Computed values

electron-induced loss of a singly charged hydrogen cation from gas-phase C2HF3 leaving neutral C2F3 and 2 free electrons, parent molecule: trifluoroethylene by PBE0-D3(BJ)//ωB97X-D3(BJ) => thermochemical threshold Eth(0 K) 18.49 eV
the asymmetric 41° grain boundary (1 0 -1 -2)/(-1 6 -5 -16) in hcp Ru by RPBE (remark: not checked against measurements) => γGB 2 J/m^2
In in place of one Si atom 4.9 Å below the Ni/Si-terminated NiSi(111) surface, axes b < a < c by RPBE on rescaled rev-vdW-DF2 geometries (remark: the same calculation in rev-vdW-DF2 missed its lab check on pure metals) => substitution energy of In for Si (In referenced to gas-phase InH3 minus 3/2 H2, Si to solid Si) -0.38 eV
Ir(CH3CH(CH2)CH3)(CO)3 adsorbate on the (Al,Ir)-terminated IrAl(110) slab by r2SCAN+rVV10//rev-vdW-DF2 (remark: the same calculation in rev-vdW-DF2 missed its lab check) => formation energy referenced to solid Ir and gas-phase CH4, H2O and H2 6.57 eV
BuOH adsorbed on W(110), with half a layer of O in threefold hollows (2×1), coverage 0.88 per nm², intact by r2SCAN+rVV10 => deformation energy of the substrate 0.24 eV, E_def(adsorbate) 0.06 eV, adsorbate-surface interaction energy relative to the deformed fragments -1.50 eV, adsorption energy contribution from nonlocal vdW correlation -0.46 eV
monoclinic HfO2 [P21/c], Co on Hf's site, charge -2, spin 3/2, about C1 symmetry, nucleus: O with 3 Hf at 2.09 to 2.17 Å and 1 Co at 2.29 Å, 2.29 Å from the atom with the most spin by DD-PBE0 on HSE06 geometries => isotropic hyperfine parameter a for ¹⁷O -9.05 MHz, ¹⁷O axial hyperfine parameter b with A∥ = a + 2b -1.86 MHz, ¹⁷O NQCC -0.81 MHz, ∫(ρ↑ − ρ↓) dV over the atom's Voronoi cell 0.023 electrons
OH-terminated amorphous SiO2 (4.1 OH nm⁻²), reaction O-H* + Ru(EtCp)(NC4H4) → O-Ru(EtCp)* + pyrrole (Ru(EtCp)(NC4H4) = (ethylcyclopentadienyl)(pyrrolyl)ruthenium) at a full inhibitor layer of acetic acid (bound by AcOH + OH* → C2H3O2* + H2O; 3.4 per nm²), less one molecule per cell,, 1.45 nm² surface unit cell by r2SCAN+rVV10 (remark: one patch of a glass that a learned potential made; the slab has a lower form) => Bader partial charge on the reacting O atom in the transition-state structure -1.57 e, Bader partial charge on the reacting H atom in the transition-state structure 0.51 e, Bader partial charge on the reacting Ru atom in the transition-state structure 0.79 e, Bader partial charge on the reacting N atom in the transition-state structure -1.19 e
amorphous 3:1:2 indium-gallium-zinc oxide, Zn atom (bonded to 4 O; 3.96 Å from the defect) at an O vacancy (charge 0; the missing O was bonded to 2 In, 1 Ga and 1 Zn; nearest metals Ga at 1.5 Å, In at 1.9 Å, Zn at 2.0 Å, In at 2.6 Å and Ga at 3.0 Å) by r2SCAN meta-GGA (remark: such values missed their lab check; a learned potential made the glass) => C_Q(⁶⁷Zn) 13.0 MHz, electric field gradient asymmetry parameter 0.85
the gas-phase dissociation RuEt⁺ (rearranged) → Ru⁺ + C2H5 by ωB97M-V//ωB97X-D3(BJ) (remark: not checked against measurements; an atom's spin-orbit lowering may be too small) => D(0 K) 2.49 eV
Me3Al on the unpassivated Cu(100) surface, 0.99 intact molecules per nm² by r2SCAN+rVV10 => min. d(Al–Cu), adsorbate Al to surface Cu 2.51 angstrom, min. d(C–Cu), adsorbate C to surface Cu 2.26 angstrom, largest adsorption-induced change in Al-C bond length 0.106 angstrom
GeAsSe [Pnna], I on Se's site by G0W0@r2SCAN + r2SCAN+rVV10 relaxation energies (remark: not converged with the cell's size; not checked against measurements) => charge-state transition level (+/-) referenced to the VBM 1.70 eV
β-silicon nitride, (Ge_Si–V_N) defect complex, N sublattice position coordinated by 3 Si atoms, mean separation 1.73 Å, total spin magnetization 0 μB (charge state +1), 1 μB (charge state 0), metastable state of the +1 defect by DD-r2SCAN => charge-state transition level (+/0) referenced to the VBM 3.12 eV, charge-state transition level (+/0) under the CBM 3.83 eV
the aqueous cleavage of the Si-C bond of Si(OH)3-C2H5 (a cluster model of a low-k film, as made or after a plasma) by F⁻, 3 further explicit waters, etchant at 1 mol/L, associative path by r2SCAN-D4/SMD//B3LYP-D4 (remark: this method missed its lab check; the change with temperature is unreliable) => common logarithm of the transition-state theory (TST) rate per bond per second in 1 molar etchant at 80 °C -11.6
transfer of one hydrogen atom from adsorbed Mo(NH3)(CO)2 to the Mo/N-terminated β-Mo2N(001) surface to leave adsorbed Mo(NH2)(CO)2 by harmonic transition-state theory on r2SCAN+rVV10//rev-vdW-DF2 (remark: the same calculation in rev-vdW-DF2 missed its lab check on barriers; the surface itself rearranges) => log10(kf/s⁻¹) at 200 °C 1.1, log10(kf/s⁻¹) at 300 °C 2.8, log10(kf/s⁻¹) at 400 °C 4.1, log10(k_rev/s⁻¹) at 300 °C, per site at unit coverages -2.6
O2 adsorbed on the Rh(111) surface precovered with 3.0 × 10^14 CH2CHCH2/cm², 1.01 nm² surface supercell by rev-vdW-DF2 => Bader charge on the adsorbate (net) -0.85 e, ΔWF on adsorption 0.27 eV, upper end of the adsorbate's harmonic vibrational spectrum 620 1/cm
gaseous In(OEt)3, name: triethoxoindium by ωB97M-V//ωB97X-D3(BJ) => energy change of the cation on relaxation from the neutral geometry -0.92 eV
scission of RhH* into Rh* and H* on a RhAl(110) surface exposing both Al and Rh by optB88-vdW//rev-vdW-DF2 (remark: this method puts whole depositions too far uphill) => ΔrE for separately adsorbed species 0.02 eV
melt-quenched amorphous InGaZnO4 (quench rate 3 K/ps), Ga atom (bonded to 4 O; 3.54 Å from the defect) at an O vacancy holding one H (charge +1; as H on metal; the missing O was bonded to 1 In, 1 Ga and 2 Zn; nearest metals Ga at 1.9 Å, Zn at 2.1 Å, Zn at 2.5 Å, In at 2.6 Å and Ga at 3.5 Å) by r2SCAN meta-GGA (remark: such values missed their lab check; a learned potential made the glass) => ⁷¹Ga QCC (C_Q) 10.9 MHz, electric field gradient asymmetry parameter 0.56
otherwise H-covered Si(110), reaction SiH3CH3(g) → SiH3* + CH3* (dissociative adsorption) at two bonded surface atoms (bare Si and bare Si), 1.25 nm² cell by transition-state theory on r2SCAN+rVV10 (remark: this method missed its lab check on barriers) => log10 of the rate coefficient in s⁻¹ for crossing the barrier out of the adsorbed state at 800 °C 6.3, log10 of the rate coefficient in s⁻¹ for crossing the barrier out of the adsorbed state at 1000 °C 7.3
free pair of neutral silver and gold atoms, lowest state identified, spin-unrestricted SCF by scalar-relativistic LDA (remark: unlike r2SCAN's) => number of unpaired electrons (nα − nβ) at r = 1.2 Å 0.00
free pair of neutral sodium and magnesium atoms, lowest-energy state found, with respect to the isolated atoms by scalar-relativistic r2SCAN (remark: not checked against measurements) => V(r = 1.4 Å) 8.570 eV, V(r = 1.5 Å) 6.602 eV, V(r = 1.6 Å) 5.215 eV, V(r = 1.8 Å) 3.365 eV, V(r = 2 Å) 2.073 eV, V(r = 2.2 Å) 1.173 eV
Ti [P63/mmc], in tension along [2-1-10], other stresses relaxed by r2SCAN meta-GGA (remark: in r2SCAN the structure is unstable, or nearly so, even before it's strained) => shortest Ti–Ti bond length at peak stress among bonds present in the unstrained crystal 2.84 angstrom, max. Ti-Ti interatomic distance at max. stress (zero-strain neighbor list) 3.12 angstrom
gaseous InMe3(OMe2), name: (dimethyl ether)trimethylindium by ωB97M-V//ωB97X-D3(BJ) (remark: not checked against measurements; the ion is at best metastable) => vertical electron detachment energy of the weakly bound anionic fragment complex 1.08 eV
reaction Ir(CH2CHCH2)3(g) → Ir(s) + 2 CH2CCH2(g) + 3/2 C2H2(g) + 2 H2(g) by ωB97M(2) with measured sublimation enthalpies (remark: the same calculation in ωB97M-V missed its lab check) => ΔH(298 K) of reaction 5.88 eV
the reaction CH3CH2CH* → CH3CH2C* + H* on Si/Ti-terminated C54-TiSi2(131) (axes a < b < c) by r2SCAN+rVV10//rev-vdW-DF2 (remark: the same calculation in rev-vdW-DF2 missed its lab check) => ETS − EIS, with the adsorbed reactant as initial state 0.91 eV
SiCl + Cl channel of gas-phase SiCl2 dissociation by PBE0-D3(BJ)//ωB97X-D3(BJ) (remark: not checked against measurements) => BDE at 0 K 4.40 eV
amorphous In-Zn-O with In:Zn = 5:1, In atom (neighbours O at 2.05, 2.07, 2.16, 2.17 and 2.22 Å; nearest metal Zn at 2.91 Å; 4.12 Å from the defect) at interstitial H (charge 0; as H on metal; nearest metals Zn at 1.7 Å, In at 2.1 Å, In at 3.0 Å, In at 3.1 Å and In at 3.2 Å) by r2SCAN meta-GGA (remark: a learned potential made the glass; the structure isn't a minimum in HSE06; this form is never the stable one in HSE06) => s contribution to the local spin moment in the PAW sphere -0.001 electrons, p contribution to the atom's net spin in its projector augmented-wave (PAW) sphere 0.000 electrons, d contribution to the atomic spin moment inside the PAW sphere 0.000 electrons
OH-terminated amorphous Al2O3 (7.2 OH nm⁻²), benzotriazole adsorbed, 1.11 nm² surface unit cell by optB88-vdW//r2SCAN+rVV10 (remark: not checked against measurements; includes a surface proton's move; one patch of a glass that a learned potential made; the slab has a lower form) => energy of molecular adsorption, with negative values meaning bound -1.54 eV
one Y adatom on free-standing monolayer 1H-MoS2 with three vacant S columns around one ring by r2SCAN+rVV10 (remark: not checked against measurements; leaving the opening costs more) => permeation barrier across the sheet, referenced to the landing site 3.23 eV
gaseous ZrCl3(NCO), name: trichloro(isocyanato)zirconium by binary-encounter-Bethe (BEB) theory on Hartree-Fock orbitals with an ωB97M-V threshold (remark: not checked against measurements; Hartree-Fock's electronic state may differ from DFT's) => maximum total EI cross section 16.0 Å², electron impact energy at maximum σ_ion 80 eV
amorphous 2:1:1 indium-gallium-zinc oxide, O atom (bonded to 2 In and 1 Ga; 3.15 Å from the defect) at interstitial H (charge +1; as a hydroxyl; nearest metals Zn at 2.5 Å, In at 2.6 Å, In at 2.7 Å, In at 2.9 Å and In at 3.2 Å) by LAK on r2SCAN geometries (remark: such values missed their lab check; a learned potential made the glass) => C_Q (e²qQ/h) of ¹⁷O 4.13 MHz
L12 NbRu3 [Pm-3m] by r2SCAN+SOC (remark: not checked against measurements) => λep 0.812, transport lambda from the Eliashberg transport spectral function, 2∫α²_trF(ω)/ω dω 0.777, logarithmic average phonon frequency ω_log 17.3 meV